Calculated properties

1. InGaZnO4 quenched into the amorphous state at 3 K ps⁻¹, Ga atom (bonded to 4 O; 3.62 Å from the defect) at an O vacancy (charge +2; the missing O was bonded to 1 Ga and 2 Zn; nearest metals Ga at 2.0 Å, Zn at 2.1 Å, Zn at 2.7 Å, Ga at 3.1 Å and Ga at 3.1 Å): r²SCAN (remark: not checked against measurements; a learned potential made the glass; the structure isn't a minimum in HSE06; includes a lasting rearrangement of the glass; without the cell's charged background, about 0.2 eV higher per unit of positive charge; with the core hole its sign may differ) initial-state Ga 1s core-level binding energy shift relative to the Ga average in the defect-free film -0.27 eV, initial-state Ga 1s core-level binding energy shift relative to the same atom in the defect-free structure -0.30 eV
2. amorphous oxide of In and Ga in the atomic ratio 1:1, Ga atom (bonded to 5 O; 2.75 Å from the defect) at an O vacancy holding two H (charge +2; as one H on metal and a hydroxyl; the missing O was bonded to 1 In and 2 Ga; nearest metals Ga at 1.6 Å, In at 2.1 Å, Ga at 2.7 Å, Ga at 3.0 Å and In at 3.2 Å): r²SCAN (remark: not checked against measurements; a learned potential made the glass; without the cell's charged background, about 0.2 eV higher per unit of positive charge; with the core hole its sign may differ) initial-state Ga 1s core-level binding energy shift relative to the Ga average in the defect-free film -0.15 eV, initial-state Ga 1s core-level binding energy shift relative to the same atom in the defect-free structure 0.16 eV
3. amorphous Ga2O3 (a-Ga2O3), Ga atom (bonded to 6 O; to 5 O without the defect; 3.41 Å from the defect) at an O vacancy holding one H (charge +1; as H on metal; the missing O was bonded to 3 Ga; nearest metals Ga at 1.7 Å, Ga at 1.8 Å, Ga at 2.4 Å, Ga at 3.0 Å and Ga at 3.1 Å): r²SCAN (remark: not checked against measurements; a learned potential made the glass; includes a lasting rearrangement of the glass; without the cell's charged background, about 0.2 eV higher per unit of positive charge; with the core hole its sign may differ) initial-state Ga 1s core-level binding energy shift relative to the Ga average in the defect-free film -0.22 eV, initial-state Ga 1s core-level binding energy shift relative to the same atom in the defect-free structure -0.03 eV
4. In-Ga-Zn oxide (amorphous, 1:3:2 metal atomic ratio), Ga atom (bonded to 4 O; to 5 O without the defect; 2.24 Å from the defect) at an O vacancy holding one H (charge +1; as H on metal; the missing O was bonded to 3 Ga and 1 Zn; nearest metals Ga at 1.8 Å, Ga at 2.2 Å, Ga at 2.3 Å, Zn at 2.3 Å and Ga at 2.9 Å): r²SCAN (remark: not checked against measurements; a learned potential made the glass; without the cell's charged background, about 0.2 eV higher per unit of positive charge; with the core hole its sign may differ) initial-state Ga 1s core-level binding energy shift relative to the Ga average in the defect-free film 0.44 eV, initial-state Ga 1s core-level binding energy shift relative to the same atom in the defect-free structure 0.43 eV